First-principles data

## Hf3Rh2NiGa3 (P-62m), (10-10) surface, 6.1 Å film
DFT (PBEsol) results
remark: doubtful
DOS near E_F (about ±0.2 eV): 1.012 states/eV per atom

## AuRh₂Y₄, film, in (101̄1) orientation,, about 12 Å thick (on the ordered crystal's own axes)
hybrid DFT (HSE06) results
DOS near E_F (about ±0.2 eV): 0.625 states/eV per atom